First-principles data

Be2TeSe (I-42d, #122), missing Se atom | r2SCAN with HSE06 band edges | (+1/+2) level relative to the valence band maximum: 1.35 eV | (+1/+2) level's depth below the conduction band minimum: 1.60 eV | (0/+1) level relative to the valence band maximum: 1.44 eV | (0/+1) level's depth below the conduction band minimum: 1.52 eV | (-2/0) level relative to the valence band maximum: 2.54 eV | (-2/0) level's depth below the conduction band minimum: 0.41 eV
Ruddlesden-Popper Ba2ZrO4 (I4/mmm, #139), antisite Ba on the Zr sublattice | hybrid DFT (HSE06) | (-2/0) level relative to the valence band maximum: 1.73 eV | (-2/0) level's depth below the conduction band minimum: 2.88 eV
(01-12) Mg2Ni3Si Laves phase surface, top layer Mg, then 2 Ni | DFT (r2SCAN) | work function: 3.65 eV
HfO2 (Pca21), Ti on Hf's site next to a vacancy of Hf | DFT (r2SCAN) (remark: Ti_Hf–v_Hf(-4) may not be converged; Ti_Hf–v_Hf(-5) may not be converged; Ti_Hf–v_Hf can rearrange into a lower defect) | (-5/-4) level relative to the valence band maximum: 4.16 eV
(001) AgMg2GaS4 surface (I-42m, #121), top layer half a layer of Mg, then 2 S | DFT (r2SCAN) | energy of filled surface states above the top of the valence band: 0.61 eV | direction-averaged surface stress (tensile positive): -1.0 N/m
y-YPS, missing O atom, Wyck. 4f, x/a = 0.33, y/b = 0.08, z/c = 0.59 | r2SCAN with HSE06 band edges (remark: further charges may be stable) | zero-phonon line for hole capture in charge state +1: 3.61 eV | structural relaxation energy after a defect of charge +1 captures a hole: 3.06 eV | mean energy of the phonons coupled to hole capture by a centre of charge +1: 40 meV | Huang–Rhys factor (lower bound) for hole capture in the +1 charge state: 76.3 | classical activation energy for non-radiative capture of a hole by the defect with charge +1: 0.02 eV
(010) Sr2AgIrO6 surface (P-1, #2), top layer O, then O and O | DFT (r2SCAN) | direction-averaged surface stress (tensile positive): 0.0 N/m
AlB2-type MnB2 (P6/mmm), (0001) surface, ending in 2 B over Mn | DFT (r2SCAN) | work function: 6.41 eV [experimental value: MnB2 (P6/mmm): work function 4.14 eV (thermionic emission)]
In(SeO3)(OH) (P-1, #2), Zn at the In position, Wyckoff position 2i (0.31, 0.69, 0.49) | r2SCAN with HSE06 band edges (remark: further charges may be stable) | (-1/0) level relative to the valence band maximum: 1.63 eV | (-1/0) level's depth below the conduction band minimum: 3.54 eV
dolomite (calcium magnesium dicarbonate), Mg self-interstitial | r2SCAN with HSE06 band edges (remark: further charges may be stable) | N_unpaired (q = +2): 0.00 | N_unpaired (q = +1): 1 | N_unpaired (q = 0): 0.00
(100) AgHg2AlS4 surface (I-42m, #121), top layer 2 S, then AgHg2Al, from the bulk band edges | DFT (r2SCAN) | IP: 6.62 eV
orthorhombic SiAs2 (Pbam), C on As's site, site 4h at 0.05 0.89 0.5 | r2SCAN+rVV10 with HSE06 band edges | luminescence band width at 300 K for capture of an electron by the defect with charge 0: 0.27 eV